Calculated properties

* TiSi2 thermal ALD using TiCl4 as the first precursor and SiH2Cl2 as the second, on the Si/Ti-terminated C54-TiSi2(131) substrate (a < b < c), doses: 10 Pa for 2 s then 100 Pa for 10 s, with 5 s purges: a mean-field microkinetic model on RPBE//rev-vdW-DF2 (worse than guessing on published processes) (remark: this model missed its lab check; some by-products' volatility is assumed; saturation is unsure, as dense layers rebuild the surface; etching; that may be false, as this functional puts deposition too far uphill; the amount may depend on the film's assumed reach) net Si deposition per ALD cycle at 400 °C -3.6 atoms/nm², net Ti deposition per ALD cycle at 400 °C -1.8 atoms/nm²